- a-SiO₂ slab with 4.1 surface OH per nm², reaction O-H* + Ru(cymene)(chd) → O-Ru(chd)(cymene·H)* (Ru(cymene)(chd) = (1,3-cyclohexadiene)(p-cymene)ruthenium) at a full inhibitor layer of acetic acid (bound by AcOH + OH* → C2H3O2* + H2O; 3.4 per nm²), slab cell with a surface area of 1.45 nm²: optB88-vdW//r2SCAN+rVV10 (remark: not checked against measurements; an unconfirmed saddle; one patch of a glass that a learned potential made; the slab has a lower form) TS energy relative to separated reactants 1.62 eV, barrier height measured from the adsorbed state 2.78 eV, shift of the transition-state energy by the inhibitor, inhibited less uninhibited surface, each at its best site 1.69 eV